Q: What does GGA-PBEsol give for NiRuMo2 (Pmm2)?
A: The phonon-limited resistivity at 300 K is 29.9 μΩ cm.

Q: What does r²SCAN+D3(BJ) give for PtSn2S4Se2 (C2/m) ((100) in-plane biaxial strain of +1%, no out-of-plane cell relaxation)?
A: The mean distance to the nearest neighbour is 2.488 Å, the shortest distance from S to its first shell of neighbours is 2.390 Å and the longest distance from S to its first shell of neighbours is 2.603 Å.

Task: estimate the r²SCAN result for SbGa3P2As2 (P3m1) (pressurized to 4 GPa).
Answer: lattice constant a 3.851 Å, lattice constant c 14.17 Å, density 4.953 g/cm³, mean distance to the nearest neighbour 2.399 Å and mean distance from the Sb site to its 4 nearest neighbours 2.744 Å

Q: What does GGA-PBEsol give for CaPd2Sn (R-3m)?
A: The lowest optical phonon at the zone centre (negative if imaginary) is 75.06 cm⁻¹.

Q: What does r²SCAN give for LaLuAg2Cu2Zn6 (Imm2) (+1.6% biaxial strain in the (010) plane, other dimensions held)?
A: The mean distance to the nearest neighbour is 2.669 Å, the shortest distance from Lu to its first shell of neighbours is 2.974 Å and the longest distance from Lu to its first shell of neighbours is 3.044 Å.

Q: What does ωB97X give for CdRbCl3 (P63/mmc) (+1.5% equibiaxial strain in (10-10))?
A: The calculated smallest direct gap is 9.599 eV.

Q: What does MACE-MPA-0 (machine-learned potential) give for ScZrAg4Ga2 (P-6m2)?
A: The bulk modulus is 99 GPa.

Task: estimate the LDA result for CdHgZn2S4 (R3m).
Answer: formation energy -0.67 eV per atom

Task: estimate the GGA-PBEsol result for Tl2LaAcSe4 (P2/m).
Answer: bulk modulus 39 GPa

Task: estimate the PBEsol+D3(BJ) result for Rb2PI5 (I4mm).
Answer: formation energy -1.15 eV per atom

Q: What does mTASK give for AlGaS2Se (Cm)?
A: The hole mass (harmonic mean over directions) is 1.091 m_e.

Task: estimate the r²SCAN result for ordered In0.4Al0.6N (R3m) (-1% equibiaxial strain in (0001)).
Answer: static dielectric constant 9.6

Q: What does GGA-PBEsol give for NaFeO3 (R-3c) (remark: not the ground state)?
A: The magnetic moment is 0.00 μB per atom.

Task: estimate the HSE result for Pt3V (Pm-3m) (under uniaxial strain of -1.5% in the [001] direction).
Answer: magnetic moment 0.33 μB per atom
In the lab, unstrained Pt3V (Cu3Au type, Pm-3m) shows a saturation moment per atom of 0.0253 μB (atomically ordered).

Task: estimate the GGA-PBEsol result for WNb2Si6 (C222).
Answer: density of states within about 0.2 eV of the Fermi level 0.319 states/eV per atom, shear modulus (Hill average) 155.9 GPa, Young's modulus (Hill average) 372.0 GPa, Poisson's ratio (Hill average) 0.193, longitudinal speed of sound in a polycrystal 7.601 km/s and transverse speed of sound in a polycrystal 4.689 km/s

Q: What does PET-OMat-S (machine-learned potential) give for Ga3PAsSb (Imm2)?
A: The shear modulus (Hill average) is 35.09 GPa, the Young's modulus (Hill average) is 87.32 GPa, the Poisson's ratio (Hill average) is 0.244, the Vickers hardness (empirical estimate) is 5.298 GPa, the longitudinal speed of sound in a polycrystal is 4.609 km/s and the transverse speed of sound in a polycrystal is 2.681 km/s.